First-principles data

Task: estimate the PBE result for La4AlFe3O12 (Im-3m).
Answer: formation energy -2.59 eV per atom

Task: estimate the PBE result for Ga5AsSb4 (R3m) (remark: doubtful: it includes the strain energy of another functional's geometry).
Answer: formation energy -0.17 eV per atom

Task: estimate the optB88-vdW result for TaNbWS6 (Cm) (remark: doubtful: it includes the strain energy of another functional's geometry).
Answer: formation energy -1.24 eV per atom

Task: estimate the r2SCAN result for MnP-type chromium phosphide (Pnma) (remark: doubtful: it includes the strain energy of another functional's geometry).
Answer: formation energy -0.41 eV per atom
In the lab, it shows a formation enthalpy of -106.7 kJ/mol (298 K, relative to red phosphorus).

Q: What does LDA give for a two-dimensional structure of Ga$_{2}$TeSe (R3m) (1-layer slab) (remark: doubtful: it includes the strain energy of another functional's geometry)?
A: The formation energy is -0.37 eV per atom.

Q: What does vdW-DF-cx give for PdPt$_{3}$Ge$_{2}$Si$_{2}$ (Pm) (remark: doubtful: it includes the strain energy of another functional's geometry)?
A: The formation energy is -0.52 eV per atom.

Q: What does PBE give for ilmenite-type LiTaO3 (R-3)?
A: The formation energy is -2.67 eV per atom.
Experimentally, LiTaO3 (hexagonal, R3c) has a formation enthalpy of -1419.2 kJ/mol, or -2.9418 eV/atom (298 K).

Task: estimate the PET-OMat-S (machine-learned potential) result for cristobalite-like germanium diselenide (I-42d).
Answer: formation energy -0.26 eV per atom
As measured, GeSe2 (phase not stated) has a formation enthalpy of -90 kJ/mol (298 K).

Task: estimate the PBE result for lanthanum yttrium oxide (C2/m) (remark: doubtful: it includes the strain energy of another functional's geometry).
Answer: formation energy -3.36 eV per atom

Q: What does PBEsol give for Cu2SeSO8 (Amm2, orthorhombic)?
A: The formation energy is -0.87 eV per atom.

Q: What does r2SCAN give for Pb4Se3Te (C2/m) (remark: doubtful: it includes the strain energy of another functional's geometry)?
A: The formation energy is -0.64 eV per atom.

Task: estimate the r2SCAN result for V$_{3}$B$_{4}$ (vanadium boride) (Immm) (remark: doubtful: it includes the strain energy of another functional's geometry).
Answer: formation energy -0.85 eV per atom
Experiment gives it a formation enthalpy of -486.6 kJ/mol (298 K).